Calculated properties

Calculations on the (100) facet of CuPdSrAsSb [No. 129] (4.5 Å thick) with PBEsol+DMFT yield a largest screened d-shell local moment in the paramagnetic phase of 0.019 μB, a maximum short-time (τ = 0) d-shell moment of 0.652 μB and a quasiparticle mass enhancement factor m*/m$_b$ of 1.006.
Calculations on GaZnFe$_4$ [No. 12] with PBEsol+DMFT yield a largest screened d-shell local moment in the paramagnetic phase of 1.890 μB and a maximum short-time (τ = 0) d-shell moment of 2.369 μB.
With PBEsol+DMFT, we obtain for V substituting for Cu in Cu [Fm-3m] (3.7% V) a largest screened d-shell local moment in the paramagnetic phase of 2.909 μB and a maximum short-time (τ = 0) d-shell moment of 3.220 μB.
With PBEsol+DMFT, we obtain for FePd9Ag2 [P4/mmm] a largest screened d-shell local moment in the paramagnetic phase of 3.117 μB and a maximum short-time (τ = 0) d-shell moment of 3.217 μB.
With PBEsol+DMFT, we obtain for $\mathrm{Al_{Ni}}$ in Mn$_2$NiTe$_4$ [No. 141] (site fraction 1/4) a largest screened d-shell local moment in the paramagnetic phase of 3.225 μB and a maximum short-time (τ = 0) d-shell moment of 3.438 μB.
Calculations on $\mathrm{Mo_{Sb}}$ (site 4 of 4) in Sb$_4$Te$_3$ [No. 12] (site fraction 1/24) with PBEsol+DMFT yield a largest screened d-shell local moment in the paramagnetic phase of 2.704 μB and a maximum short-time (τ = 0) d-shell moment of 3.003 μB.
Calculations on neutral $\mathrm{Va_{Mn}}$ in GaMn$_2$Cr [No. 225] (periodic cell with 32 atoms) with PBEsol+DMFT (remark: doubtful: the cell, or its vacuum, may be too small for this result) yield a largest screened d-shell local moment in the paramagnetic phase of 1.742 μB and a maximum short-time (τ = 0) d-shell moment of 2.538 μB.
With PBEsol+DMFT, we obtain for the (101) facet of Al$_3$IrFe$_2$ [No. 123] (11.0 Å thick) a largest screened d-shell local moment in the paramagnetic phase of 2.440 μB and a maximum short-time (τ = 0) d-shell moment of 2.645 μB.